Crystal  Symmetry  Case  Theory  Remark  Result
L12 VIr₃  -  -  TASK  not checked against measurements  ballistic-limit conductance per cross-sectional area, current crossing the (001) plane 0.717 ×10¹⁵ S/m²; ballistic-limit conductance per cross-sectional area, current crossing the (110) plane 0.691 ×10¹⁵ S/m²; ballistic-limit conductance per cross-sectional area, current crossing the (111) plane 0.707 ×10¹⁵ S/m²; mean ballistic G/A, averaged over all planes 0.702 ×10¹⁵ S/m²
hexagonal intermetallic YMgTl  P6̄2m  r2SCAN structure  r2SCAN + spin-orbit coupling  -  ballistic-limit conductance per cross-sectional area, current crossing the (0001) plane 0.0695 ×10¹⁵ S/m²; ballistic-limit conductance per cross-sectional area, current crossing the (101̄0) plane 0.0409 ×10¹⁵ S/m²; ballistic-limit conductance per cross-sectional area, current crossing the (112̄0) plane 0.0404 ×10¹⁵ S/m²; ballistic-limit conductance per cross-sectional area, current crossing the (101̄1) plane 0.0648 ×10¹⁵ S/m²
delta-Ni₂Al₃  P3̄m1  -  HSE  not checked against measurements  ballistic-limit conductance per cross-sectional area, current crossing the (0001) plane 0.449 ×10¹⁵ S/m²; ballistic-limit conductance per cross-sectional area, current crossing the (101̄0) plane 0.596 ×10¹⁵ S/m²; ballistic-limit conductance per cross-sectional area, current crossing the (112̄0) plane 0.587 ×10¹⁵ S/m²; ballistic-limit conductance per cross-sectional area, current crossing the (101̄1) plane 0.567 ×10¹⁵ S/m²; mean ballistic G/A, averaged over all planes 0.555 ×10¹⁵ S/m²
orthorhombic intermetallic BaAu  Pnma  r2SCAN structure, axes b < c < a  r²SCAN  -  ballistic-limit conductance per cross-sectional area, current crossing the (001) plane 0.266 ×10¹⁵ S/m²; ballistic-limit conductance per cross-sectional area, current crossing the (100) plane 0.262 ×10¹⁵ S/m²; ballistic-limit conductance per cross-sectional area, current crossing the (010) plane 0.339 ×10¹⁵ S/m²; ballistic-limit conductance per cross-sectional area, current crossing the (110) plane 0.321 ×10¹⁵ S/m²; ballistic-limit conductance per cross-sectional area, current crossing the (101) plane 0.270 ×10¹⁵ S/m²; ballistic-limit conductance per cross-sectional area, current crossing the (011) plane 0.311 ×10¹⁵ S/m²
hexagonal intermetallic CaHg₃  P6₃/mmc  r2SCAN structure  GGA-PBEsol  -  ballistic-limit conductance per cross-sectional area, current crossing the (0001) plane 0.623 ×10¹⁵ S/m²; ballistic-limit conductance per cross-sectional area, current crossing the (101̄0) plane 0.559 ×10¹⁵ S/m²; ballistic-limit conductance per cross-sectional area, current crossing the (112̄0) plane 0.577 ×10¹⁵ S/m²; ballistic-limit conductance per cross-sectional area, current crossing the (101̄1) plane 0.615 ×10¹⁵ S/m²
orthorhombic Sc₄NCl₆  Pbam  r2SCAN structure, axes c < a < b  HSE  -  ballistic-limit conductance per cross-sectional area, current crossing the (111) plane 0.292 ×10¹⁵ S/m²
rhombohedral intermetallic Sr₅Al₉  R3̄m  r2SCAN structure  LAK  -  ballistic-limit conductance per cross-sectional area, current crossing the (0001) plane 0.121 ×10¹⁵ S/m²; ballistic-limit conductance per cross-sectional area, current crossing the (101̄0) plane 0.334 ×10¹⁵ S/m²; ballistic-limit conductance per cross-sectional area, current crossing the (112̄0) plane 0.339 ×10¹⁵ S/m²; ballistic-limit conductance per cross-sectional area, current crossing the (101̄1) plane 0.332 ×10¹⁵ S/m²
cubic intermetallic CaIn  Pm3̄m  r2SCAN structure  r2SCAN + spin-orbit coupling  the lattice has imaginary phonons at 295 K in one or more functionals  ballistic-limit conductance per cross-sectional area, current crossing the (001) plane 0.488 ×10¹⁵ S/m²; ballistic-limit conductance per cross-sectional area, current crossing the (110) plane 0.598 ×10¹⁵ S/m²; ballistic-limit conductance per cross-sectional area, current crossing the (111) plane 0.658 ×10¹⁵ S/m²
SrPt2Cd4  P42/mnm  r2SCAN structure  r2SCAN + spin-orbit coupling  -  ballistic-limit conductance per cross-sectional area, current crossing the (001) plane 0.521 ×10¹⁵ S/m²; ballistic-limit conductance per cross-sectional area, current crossing the (100) plane 0.388 ×10¹⁵ S/m²; ballistic-limit conductance per cross-sectional area, current crossing the (110) plane 0.414 ×10¹⁵ S/m²; ballistic-limit conductance per cross-sectional area, current crossing the (101) plane 0.530 ×10¹⁵ S/m²; ballistic-limit conductance per cross-sectional area, current crossing the (111) plane 0.522 ×10¹⁵ S/m²
hexagonal intermetallic LuPdAl  P6̄2m  r2SCAN structure  GGA-PBEsol  -  ballistic-limit conductance per cross-sectional area, current crossing the (0001) plane 0.730 ×10¹⁵ S/m²; ballistic-limit conductance per cross-sectional area, current crossing the (101̄0) plane 0.413 ×10¹⁵ S/m²; ballistic-limit conductance per cross-sectional area, current crossing the (112̄0) plane 0.418 ×10¹⁵ S/m²; ballistic-limit conductance per cross-sectional area, current crossing the (101̄1) plane 0.717 ×10¹⁵ S/m²
C15 YIr₂  Fd3̄m  r2SCAN structure  LAK  -  ballistic-limit conductance per cross-sectional area, current crossing the (001) plane 0.309 ×10¹⁵ S/m²; ballistic-limit conductance per cross-sectional area, current crossing the (110) plane 0.292 ×10¹⁵ S/m²; ballistic-limit conductance per cross-sectional area, current crossing the (111) plane 0.294 ×10¹⁵ S/m²
orthorhombic MoCo₂B₄ (molybdenum cobalt boride)  Immm  r2SCAN structure, axes a < b < c  LAK  -  ballistic-limit conductance per cross-sectional area, current crossing the (001) plane 0.390 ×10¹⁵ S/m²; ballistic-limit conductance per cross-sectional area, current crossing the (100) plane 0.505 ×10¹⁵ S/m²; ballistic-limit conductance per cross-sectional area, current crossing the (010) plane 0.602 ×10¹⁵ S/m²; ballistic-limit conductance per cross-sectional area, current crossing the (110) plane 0.578 ×10¹⁵ S/m²; ballistic-limit conductance per cross-sectional area, current crossing the (101) plane 0.502 ×10¹⁵ S/m²; ballistic-limit conductance per cross-sectional area, current crossing the (011) plane 0.591 ×10¹⁵ S/m²
Pd5Cu5B2  F-43m  r2SCAN structure  r²SCAN  -  ballistic-limit conductance per cross-sectional area, current crossing the (001) plane 0.314 ×10¹⁵ S/m²; ballistic-limit conductance per cross-sectional area, current crossing the (110) plane 0.335 ×10¹⁵ S/m²; ballistic-limit conductance per cross-sectional area, current crossing the (111) plane 0.338 ×10¹⁵ S/m²
hcp Sr  -  r2SCAN structure  r²SCAN  -  ballistic-limit conductance per cross-sectional area, current crossing the (0001) plane 0.318 ×10¹⁵ S/m²; ballistic-limit conductance per cross-sectional area, current crossing the (101̄0) plane 0.218 ×10¹⁵ S/m²; ballistic-limit conductance per cross-sectional area, current crossing the (112̄0) plane 0.225 ×10¹⁵ S/m²; ballistic-limit conductance per cross-sectional area, current crossing the (101̄1) plane 0.263 ×10¹⁵ S/m²
orthorhombic Ta₅B₆ (tantalum boride)  Cmmm  r2SCAN structure, axes a < c < b  r2SCAN + spin-orbit coupling  -  ballistic-limit conductance per cross-sectional area, current crossing the (111) plane 0.549 ×10¹⁵ S/m²
cubic intermetallic LaAg₂In  Fm3̄m  r2SCAN structure  LAK  the lattice has imaginary phonons at 295 K in one or more functionals  ballistic-limit conductance per cross-sectional area, current crossing the (001) plane 0.356 ×10¹⁵ S/m²; ballistic-limit conductance per cross-sectional area, current crossing the (110) plane 0.359 ×10¹⁵ S/m²; ballistic-limit conductance per cross-sectional area, current crossing the (111) plane 0.374 ×10¹⁵ S/m²
YPt2B  P6222  r2SCAN structure  r²SCAN  -  ballistic-limit conductance per cross-sectional area, current crossing the (0001) plane 0.145 ×10¹⁵ S/m²; ballistic-limit conductance per cross-sectional area, current crossing the (101̄0) plane 0.0980 ×10¹⁵ S/m²; ballistic-limit conductance per cross-sectional area, current crossing the (112̄0) plane 0.0978 ×10¹⁵ S/m²; ballistic-limit conductance per cross-sectional area, current crossing the (101̄1) plane 0.116 ×10¹⁵ S/m²
rock-salt LuS  -  r2SCAN structure  r²SCAN  -  ballistic-limit conductance per cross-sectional area, current crossing the (001) plane 0.741 ×10¹⁵ S/m²; ballistic-limit conductance per cross-sectional area, current crossing the (110) plane 0.816 ×10¹⁵ S/m²; ballistic-limit conductance per cross-sectional area, current crossing the (111) plane 0.843 ×10¹⁵ S/m²
BaGe  Cmcm  r2SCAN structure, axes c < a < b  r²SCAN  -  ballistic-limit conductance per cross-sectional area, current crossing the (111) plane 0.123 ×10¹⁵ S/m²
HfCuGa  P63/mmc  r2SCAN structure  HSE  the lattice has imaginary phonons at 295 K in one or more functionals  ballistic-limit conductance per cross-sectional area, current crossing the (0001) plane 0.656 ×10¹⁵ S/m²; ballistic-limit conductance per cross-sectional area, current crossing the (101̄0) plane 0.596 ×10¹⁵ S/m²; ballistic-limit conductance per cross-sectional area, current crossing the (112̄0) plane 0.611 ×10¹⁵ S/m²; ballistic-limit conductance per cross-sectional area, current crossing the (101̄1) plane 0.655 ×10¹⁵ S/m²
AlB2-type TiB2  P6/mmm  r2SCAN structure  LAK  -  ballistic-limit conductance per cross-sectional area, current crossing the (0001) plane 0.301 ×10¹⁵ S/m²; ballistic-limit conductance per cross-sectional area, current crossing the (101̄0) plane 0.359 ×10¹⁵ S/m²; ballistic-limit conductance per cross-sectional area, current crossing the (112̄0) plane 0.361 ×10¹⁵ S/m²; ballistic-limit conductance per cross-sectional area, current crossing the (101̄1) plane 0.341 ×10¹⁵ S/m²
Ta  Im-3m  -  RPBE  not checked against measurements  ballistic-limit conductance per cross-sectional area, current crossing the (001) plane 1.74 ×10¹⁵ S/m²; ballistic-limit conductance per cross-sectional area, current crossing the (110) plane 1.69 ×10¹⁵ S/m²; ballistic-limit conductance per cross-sectional area, current crossing the (111) plane 1.69 ×10¹⁵ S/m²; mean ballistic G/A, averaged over all planes 1.71 ×10¹⁵ S/m²
B2 ZrRu  Pm-3m  r2SCAN structure  LAK  -  ballistic-limit conductance per cross-sectional area, current crossing the (001) plane 0.422 ×10¹⁵ S/m²; ballistic-limit conductance per cross-sectional area, current crossing the (110) plane 0.417 ×10¹⁵ S/m²; ballistic-limit conductance per cross-sectional area, current crossing the (111) plane 0.416 ×10¹⁵ S/m²
orthorhombic Zr₃Cu₄Si₄ (zirconium copper silicide)  Immm  r2SCAN structure, axes a < b < c  r2SCAN + spin-orbit coupling  -  ballistic-limit conductance per cross-sectional area, current crossing the (001) plane 0.392 ×10¹⁵ S/m²; ballistic-limit conductance per cross-sectional area, current crossing the (100) plane 0.359 ×10¹⁵ S/m²; ballistic-limit conductance per cross-sectional area, current crossing the (010) plane 0.485 ×10¹⁵ S/m²; ballistic-limit conductance per cross-sectional area, current crossing the (110) plane 0.396 ×10¹⁵ S/m²; ballistic-limit conductance per cross-sectional area, current crossing the (101) plane 0.357 ×10¹⁵ S/m²; ballistic-limit conductance per cross-sectional area, current crossing the (011) plane 0.464 ×10¹⁵ S/m²
cubic BaPtP (barium platinum phosphide)  P2₁3  r2SCAN structure  r2SCAN + spin-orbit coupling  -  ballistic-limit conductance per cross-sectional area, current crossing the (001) plane 0.125 ×10¹⁵ S/m²; ballistic-limit conductance per cross-sectional area, current crossing the (110) plane 0.127 ×10¹⁵ S/m²; ballistic-limit conductance per cross-sectional area, current crossing the (111) plane 0.129 ×10¹⁵ S/m²
RhZn  Pm-3m  r2SCAN structure  GGA-PBEsol  -  ballistic-limit conductance per cross-sectional area, current crossing the (001) plane 1.06 ×10¹⁵ S/m²; ballistic-limit conductance per cross-sectional area, current crossing the (110) plane 1.02 ×10¹⁵ S/m²; ballistic-limit conductance per cross-sectional area, current crossing the (111) plane 1.03 ×10¹⁵ S/m²
orthorhombic HfMoGe (hafnium molybdenum germanide)  Pnma  r2SCAN structure, axes b < a < c  r²SCAN  -  ballistic-limit conductance per cross-sectional area, current crossing the (111) plane 0.306 ×10¹⁵ S/m²
rhombohedral ordered Na₀.₅Li₂.₅Sn₂  R3m  r2SCAN structure  r²SCAN  -  ballistic-limit conductance per cross-sectional area, current crossing the (0001) plane 0.183 ×10¹⁵ S/m²; ballistic-limit conductance per cross-sectional area, current crossing the (101̄0) plane 0.205 ×10¹⁵ S/m²; ballistic-limit conductance per cross-sectional area, current crossing the (112̄0) plane 0.208 ×10¹⁵ S/m²; ballistic-limit conductance per cross-sectional area, current crossing the (101̄1) plane 0.203 ×10¹⁵ S/m²
Li  Fm-3m  -  GGA-PBEsol  not checked against measurements  ballistic-limit conductance per cross-sectional area, current crossing the (001) plane 0.764 ×10¹⁵ S/m²; ballistic-limit conductance per cross-sectional area, current crossing the (110) plane 0.817 ×10¹⁵ S/m²; ballistic-limit conductance per cross-sectional area, current crossing the (111) plane 0.801 ×10¹⁵ S/m²; mean ballistic G/A, averaged over all planes 0.797 ×10¹⁵ S/m²
hexagonal Zr₅Sb₃Se  P6₃/mcm  r2SCAN structure  r2SCAN + spin-orbit coupling  -  ballistic-limit conductance per cross-sectional area, current crossing the (0001) plane 0.427 ×10¹⁵ S/m²; ballistic-limit conductance per cross-sectional area, current crossing the (101̄0) plane 0.291 ×10¹⁵ S/m²; ballistic-limit conductance per cross-sectional area, current crossing the (112̄0) plane 0.294 ×10¹⁵ S/m²; ballistic-limit conductance per cross-sectional area, current crossing the (101̄1) plane 0.388 ×10¹⁵ S/m²
trigonal intermetallic Pt₂Ga₃  P3̄m1  r2SCAN structure  HSE  -  ballistic-limit conductance per cross-sectional area, current crossing the (0001) plane 0.338 ×10¹⁵ S/m²; ballistic-limit conductance per cross-sectional area, current crossing the (101̄0) plane 0.507 ×10¹⁵ S/m²; ballistic-limit conductance per cross-sectional area, current crossing the (112̄0) plane 0.496 ×10¹⁵ S/m²; ballistic-limit conductance per cross-sectional area, current crossing the (101̄1) plane 0.471 ×10¹⁵ S/m²
WAlB MAB phase  -  -  r2SCAN + spin-orbit coupling  not checked against measurements  ballistic-limit conductance per cross-sectional area, current crossing the (001) plane 0.278 ×10¹⁵ S/m²; ballistic-limit conductance per cross-sectional area, current crossing the (100) plane 0.394 ×10¹⁵ S/m²; ballistic-limit conductance per cross-sectional area, current crossing the (010) plane 0.173 ×10¹⁵ S/m²; ballistic-limit conductance per cross-sectional area, current crossing the (110) plane 0.386 ×10¹⁵ S/m²; ballistic-limit conductance per cross-sectional area, current crossing the (101) plane 0.341 ×10¹⁵ S/m²; ballistic-limit conductance per cross-sectional area, current crossing the (011) plane 0.274 ×10¹⁵ S/m²